Computed values

When trigonal ordered Na$_{0.5}$Li$_{0.5}$S (No. 156) is calculated with HSE06@PBE, the computed band gap is 2.1 eV.
We ran HSE06@PBE on a 2D sheet of W$_{3}$MoS$_{7}$Te and found that its computed direct gap E$_{g}$,dir is 2.169 eV.
When YSiGeNbO8 (I-4m2) is calculated with MACE-MPA-0 (machine-learned potential), the heat of formation is -2.7 eV atom⁻¹.
When tetragonal WN (No. 139) is calculated with GGA-PBE, the a-axis lattice constant is 2.834 Å, the lattice parameter c is 12.25 Å, the volumetric mass density is 13.36 g cm⁻³, the mean nearest-neighbour distance is 2.090 Å and the smallest separation between any tungsten atom and another atom is 2.090 Å. Measurements on WN (hexagonal, P-6m2) find a density of 15940 kg/m³, or 15.94 g/cm³.